{"compound": "InGaZnO₄:W (R3m, 11.1% substitution on the Ga site, [W] = 1.4×10²¹ cm⁻³)", "system": "crystal with Ga and Zn in separate layers, periodic array of neutral dopants, at the undoped r2SCAN lattice, site symmetry m", "method": "DFT-r2SCAN", "remark": "not checked against measurements; the cell's shape limits the site symmetry; another form is close in energy, and other methods may prefer it", "mean NN distance d_NN of W [Å]": 1.981, "length of the shortest bond to tungsten [Å]": 1.923, "longest first-neighbour distance around the tungsten atom [Å]": 2.078, "magnitude of the W off-centring from the lattice site [Å]": 0.01, "average first-nearest-neighbor (1NN) distance at the host site prior to substitution [Å]": 1.932}
{"compound": "cubic In₂O₃ (space group Ia-3) in which W replaces 3.12% of the In atoms (9.5×10²⁰ cm⁻³)", "system": "periodic array of neutral dopants, site beside 6 O, at the undoped r2SCAN lattice, site symmetry 2", "method": "DFT-r2SCAN", "remark": "not checked against measurements; another form is close in energy, and other methods may prefer it", "mean NN distance d_NN of W [Å]": 2.059, "length of the shortest bond to tungsten [Å]": 2.012, "longest first-neighbour distance around the tungsten atom [Å]": 2.149, "magnitude of the W off-centring from the lattice site [Å]": 0.02, "total magnetic moment per dopant [μ_B]": 1.88, "average first-nearest-neighbor (1NN) distance at the host site prior to substitution [Å]": 2.189}